First-principles data

LuF3 [P-3c1], +2.4% uniaxial strain along [0001] by GGA-PBEsol -> lattice parameter a 6.515 Å, c lattice constant 6.918 Å, density 9.089 g/cm^3, mean nearest-neighbour distance 2.216 Å, minimum first-shell distance around Lu 2.180 Å, longest Lu–neighbour distance in the first coordination sphere 2.380 Å [lab value: unstrained LuF3 (orthorhombic, Pnma): density 8.3 g/cm³ (298 K)]
rhombohedral C3GeRu4 [R3m] by PET-MAD-S 1.6 (machine-learned potential) (remark: doubtful: it relaxed to a cell whose proportions differ from the given one's by over 8%) -> formation energy from the elements 0.41 eV per atom
Sr3HfZr2O9 [Cmmm] by GGA-PBE -> electron effective mass 0.50 mₑ
orthorhombic GaN3Sc2 [Immm] by DFT-LDA -> theoretical energy band gap 0.71 eV
trigonal C2HfN2Ta3 [P3m1] by DFT-LDA -> DOS within ~0.2 eV of EF 0.453 states/eV per atom
rhombohedral AlGa2LuS6 [R3], (0001) biaxial strain, ε = +4.5% by GGA-PBEsol -> perpendicular strain ε⊥ along the (0001) normal -3.726 %
LiRhZn2 [Fm-3m] by MS2 (remark: doubtful: it includes the strain energy of another functional's geometry) -> formation energy from the elements -0.36 eV per atom
Ga4TeSe3 [P3m1] by vdW-DF-cx -> electron effective mass 0.08 mₑ
rhombohedral ordered Ge0.1Si0.9 [R3m], [0001] axis strained by +1.6%, remaining dimensions unchanged by PET-OMAD-S (machine-learned potential) -> E(ε) − E(0) 2.684 meV atom⁻¹, stress along the uniaxial loading direction (positive for tension) 2.621 GPa
Re2S2SeTe, sheet by RPBE (remark: doubtful: it includes the strain energy of another functional's geometry) -> formation energy from the elements -0.12 eV per atom
B2 CoFe by LAK -> DOS within ~0.2 eV of EF 0.266 states/eV per atom, spin polarization near the Fermi level 2.00 %, maximum local spin moment 3.154 μ_B [lab value: ordered moment 2.9 μB (for Fe)]
monoclinic ordered Sn0.25Si0.75O2 [C2/m] by r²SCAN -> cell volume per atom 8.8 A^3/atom
monoclinic ordered Sn0.375Si0.625 [Pm] by GGA-PBEsol (remark: doubtful: the gap is so narrow that the bands may be inverted) -> electron effective mass 0.18 mₑ
Zr2HgN2 [P4mm] by PET-OMAD-S (machine-learned potential) -> formation energy from the elements -0.91 eV per atom
Mo3ReS8 [Pmm2] by GFN1-xTB (tight binding) (remark: doubtful: it relaxed to a cell whose proportions differ from the given one's by over 8%) -> DOS within ~0.4 eV of EF 0.272 states/eV per atom
SiGeC14 [Imm2], +1.5% biaxial strain in the (100) plane by GFN1-xTB (tight binding) -> cell volume per atom 7.3 A^3/atom
monoclinic ordered Sn0.5Si0.5O2 [P2], (100) biaxial strain, ε = -1.6% by r²SCAN -> theoretical minimum direct band gap 2.802 eV
rhombohedral C3Ti4 [R3m] by GGA-PBEsol -> density 4.775 g/cm^3, mean nearest-neighbour distance 2.082 Å, lattice parameter a 3.062 Å, c lattice constant 29.23 Å, mean radius of the first coordination shell around the titanium site 2.132 Å
Zn2PbGeO6 [R3] by GGA-PBE -> cell volume per atom 11.4 A^3/atom
orthorhombic HgMg2S2Se [Imm2] by SevenNet-0+D3(BJ) (machine-learned potential) -> cell volume per atom 24.6 A^3/atom
trigonal Al8N5P3 [P3m1] by PET-OMat-S (machine-learned potential) -> cell volume per atom 13.8 A^3/atom
PbHgSeTe [P3m1] by PBE+D3(BJ) -> formation energy from the elements -0.20 eV per atom
tetragonal Cr3NNa [P-4m2] by r²SCAN -> cell volume per atom 14.3 A^3/atom
tetragonal Ga6Gd2In2Mn [P4/mmm] by PBE+U -> total magnetic moment per atom 1.08 μ_B/atom